Simulation summary

## isolated slab with 5 metal-atom layers built from bulk P42/nmc ZrO<sub>2</sub> in the (112) orientation, indexed on a 3.6 × 3.6 × 5.2 Å cell, bare, held to its symmetry
PBEsol on r²SCAN+rVV10 geometries results
remark: not checked against measurements; keeps its phase only while its symmetry is held
surface energy σ (mean of both faces): 1.64 J m⁻²
energy with respect to the bulk monoclinic (P21/c) phase: 836.3 meV per cation
magnitude of the vacuum potential step across the slab: 0.00 eV

## a free-standing (100) film of 3 cation layers cut from monoclinic (P21/c) HfO2, bare
HSE06 on r²SCAN+rVV10 geometries results
remark: not checked against measurements; it may have no barrier to the lower form; only metastable
surface energy σ (mean of both faces): 2.17 J m⁻²
energy with respect to the bulk monoclinic (P21/c) phase: 1225.2 meV per cation
magnitude of the vacuum potential step across the slab: 1.20 eV

## a free-standing (101) film of 12 cation layers cut from polar orthorhombic (Pca21) Hf0.5Zr0.5O2, polar axis c, Hf and Zr in alternate planes, with 1 × (OH⁻ added on the positive face and H⁺ added on the negative face) per 37 Å² cell
r²SCAN+rVV10 results
remark: not checked against measurements
surface energy σ (mean of both faces, relative to the crystal and free H2O at 0 K): 1.47 J m⁻²
formation energy relative to monoclinic P21/c bulk and gas-phase H<sub>2</sub>O at 0 K: 319.8 meV per cation
parent-crystal ΔE vs. bulk monoclinic (P21/c): 38.7 meV per cation
total-energy change per pair of compensating surface charges, relative to the bare film, with H<sub>2</sub>O consumed (negative if favored): -3.942 eV